a 3-atom Ag cluster on monolayer 1T-SnS2, lowest form found, unreacted with the surface
functional: GGA-PBEsol
remark: the same calculation in r2SCAN+rVV10 missed its lab check
cluster binding energy per atom vs. separated adatoms on the surface (positive = bound): 0.08 eV
adatom detachment energy (one atom, final state an isolated adatom): 0.65 eV
formation energy per atom with respect to bulk metal: 1.07 eV
E_bind per atom, free-atom reference (positive = stable): 2.02 eV

Sn_4 cluster on the clean TaC(100) surface, lowest-energy isomer identified, without surface reaction
functional: r²SCAN+rVV10
remark: this method missed its lab check
cluster binding energy per atom vs. separated adatoms on the surface (positive = bound): 0.00 eV
adatom detachment energy (one atom, final state an isolated adatom): -0.08 eV
E_bind per atom, free-atom reference (positive = stable): 3.69 eV
energy required to break up into separate 2- and 2-atom clusters on the surface: -0.17 eV

Ag_2 on hydroxylated monoclinic HfO2(-111), terminal OH density 2.3 nm⁻², bridging OH density 2.3 nm⁻², lowest-energy isomer identified, without surface reaction
functional: GGA-PBEsol
remark: the same calculation in r2SCAN+rVV10 missed its lab check
cluster binding energy per atom vs. separated adatoms on the surface (positive = bound): 1.01 eV
adatom detachment energy (one atom, final state an isolated adatom): 2.01 eV
formation energy per atom with respect to bulk metal: 1.43 eV
E_bind per atom, free-atom reference (positive = stable): 1.65 eV

Sn_4 on O-terminated TiN(111), O filling every site of the next N layer, lowest-energy isomer identified, without surface reaction
functional: RPBE
remark: the same calculation in r2SCAN+rVV10 missed its lab check; an idealized termination
cluster binding energy per atom vs. separated adatoms on the surface (positive = bound): -0.07 eV
adatom detachment energy (one atom, final state an isolated adatom): 0.70 eV
E_bind per atom, free-atom reference (positive = stable): 2.30 eV

2-atom Re cluster on the Cu(100) surface, lowest-energy isomer identified, without surface reaction
functional: r²SCAN+rVV10
remark: this method missed its lab check
cluster binding energy per atom vs. separated adatoms on the surface (positive = bound): 1.25 eV
adatom detachment energy (one atom, final state an isolated adatom): 2.50 eV
formation energy per atom with respect to bulk metal: 3.15 eV
E_bind per atom, free-atom reference (positive = stable): 4.81 eV

3-atom iron nucleus on the surface of monolayer MoTe2, lowest-energy isomer identified, without surface reaction
functional: r²SCAN+rVV10
remark: this method missed its lab check; an atom lies within the surface; includes the cost of raising sunken adatoms to the surface; rests on an intact structure that is metastable against reacting with the surface
cluster binding energy per atom vs. separated adatoms on the surface (positive = bound): -0.86 eV
adatom detachment energy (one atom, final state an isolated adatom): -0.50 eV

2-atom Ti cluster on H-covered Si(100)-(2×1), each dimer atom bearing one H, putative ground state, reactive adsorption included
functional: r²SCAN+rVV10
remark: this method missed its lab check; an atom lies within the surface; it reacts with the surface, and a lower structure may well be missing
cluster binding energy per atom vs. separated adatoms on the surface (positive = bound): 0.40 eV

Au_6 adsorbed on pristine CoSi2(111) with an outermost Si-Co-Si trilayer, lowest-energy isomer identified, without surface reaction
functional: RPBE
remark: the same calculation in r2SCAN+rVV10 missed its lab check
cluster binding energy per atom vs. separated adatoms on the surface (positive = bound): -0.29 eV
formation energy per atom with respect to bulk metal: -0.17 eV
E_bind per atom, free-atom reference (positive = stable): 2.63 eV
energy required to break up into separate 4- and 2-atom clusters on the surface: -0.09 eV
energy required to break up into separate 3- and 3-atom clusters on the surface: 0.11 eV

a 6-atom Mn cluster on α-cristobalite SiO2(101) with 2.4 OSiMe3 and 2.4 OH per nm², lowest form found, unreacted with the surface
functional: rev-vdW-DF2
remark: the same calculation in r2SCAN+rVV10 missed its lab check; an atom lies within the surface; may include a change of the surface itself; includes the cost of raising sunken adatoms to the surface; rests on an intact structure that is metastable against reacting with the surface; its magnetic state differs between methods
cluster binding energy per atom vs. separated adatoms on the surface (positive = bound): 1.33 eV
adatom detachment energy (one atom, final state an isolated adatom): 2.25 eV

Mn_4 cluster on the clean ZrN(100) surface, lowest-energy isomer identified, without surface reaction
functional: r²SCAN+rVV10
remark: this method missed its lab check
cluster binding energy per atom vs. separated adatoms on the surface (positive = bound): 0.58 eV
adatom detachment energy (one atom, final state an isolated adatom): 1.24 eV
E_bind per atom, free-atom reference (positive = stable): 2.71 eV
energy required to break up into separate 2- and 2-atom clusters on the surface: 1.23 eV

a 3-atom Ru cluster on Mo(110), with half a layer of O in threefold hollows (2×1), lowest form found, including any reaction with the surface
functional: GGA-PBEsol
remark: the same calculation in r2SCAN+rVV10 missed its lab check; may include a change of the surface itself; it reacts with the surface, and a lower structure may well be missing
cluster binding energy per atom vs. separated adatoms on the surface (positive = bound): 0.31 eV

Sb_2 on clean β-Si3N4(0001), lowest-energy isomer identified, without surface reaction
functional: r²SCAN+rVV10
remark: this method missed its lab check; the surface is metastable, as it has a lower form
cluster binding energy per atom vs. separated adatoms on the surface (positive = bound): 0.69 eV
adatom detachment energy (one atom, final state an isolated adatom): 1.37 eV
E_bind per atom, free-atom reference (positive = stable): 3.76 eV

Mg_5 cluster on the clean GaAs(110) surface, lowest-energy isomer identified, without surface reaction
functional: GGA-PBEsol
remark: the same calculation in r2SCAN+rVV10 missed its lab check; a cluster fell apart in this method; the flat form isn't level
cluster binding energy per atom vs. separated adatoms on the surface (positive = bound): 0.07 eV
formation energy per atom with respect to bulk metal: 0.12 eV
E_bind per atom, free-atom reference (positive = stable): 1.60 eV
energy required to break up into separate 3- and 2-atom clusters on the surface: 0.59 eV

cluster of 3 zinc atoms on the ruthenium (0001) surface with a quarter monolayer of oxygen ordered (2×2) in hcp hollow sites, lowest-energy isomer identified, without surface reaction
functional: GGA-PBEsol
remark: the same calculation in r2SCAN+rVV10 missed its lab check
cluster binding energy per atom vs. separated adatoms on the surface (positive = bound): 0.13 eV
adatom detachment energy (one atom, final state an isolated adatom): 0.11 eV
formation energy per atom with respect to bulk metal: 0.02 eV
E_bind per atom, free-atom reference (positive = stable): 1.56 eV

Sn_2 cluster on the clean RuAl(110) surface, lowest-energy isomer identified, without surface reaction
functional: r²SCAN+rVV10
remark: this method missed its lab check; the program warned about an electronic state; the slab's magnetism may be an artefact
cluster binding energy per atom vs. separated adatoms on the surface (positive = bound): -0.06 eV
adatom detachment energy (one atom, final state an isolated adatom): -0.13 eV
E_bind per atom, free-atom reference (positive = stable): 4.58 eV

5-atom In cluster on the Rh(111) surface, lowest-energy isomer identified, without surface reaction
functional: GGA-PBEsol
remark: the same calculation in r2SCAN+rVV10 missed its lab check
cluster binding energy per atom vs. separated adatoms on the surface (positive = bound): 0.10 eV
adatom detachment energy (one atom, final state an isolated adatom): 0.13 eV
E_bind per atom, free-atom reference (positive = stable): 3.80 eV
energy required to break up into separate 3- and 2-atom clusters on the surface: 0.21 eV

6-atom zinc nucleus on the graphene surface, lowest-energy isomer identified, without surface reaction
functional: r²SCAN+rVV10
remark: this method missed its lab check; a larger cell may hold a lower, longer shape
cluster binding energy per atom vs. separated adatoms on the surface (positive = bound): 0.34 eV
adatom detachment energy (one atom, final state an isolated adatom): 0.42 eV
formation energy per atom with respect to bulk metal: 1.20 eV
E_bind per atom, free-atom reference (positive = stable): 0.48 eV
energy required to break up into separate 4- and 2-atom clusters on the surface: 0.65 eV
energy required to break up into separate 3- and 3-atom clusters on the surface: 1.01 eV